{"compound": "CaAg3", "space_group": "No. 221", "method": "PBE", "volume per atom [Å3/atom]": 21.2}
{"compound": "ordered Ge0.125Si0.875", "space_group": "No. 115", "method": "LDA", "volume per atom [Å3/atom]": 19.9}
{"compound": "BeZnSeTe", "space_group": "No. 156", "method": "PBEsol", "volume per atom [Å3/atom]": 22.1}
{"compound": "Zn2SeO", "space_group": "No. 115", "method": "LDA", "volume per atom [Å3/atom]": 16.0}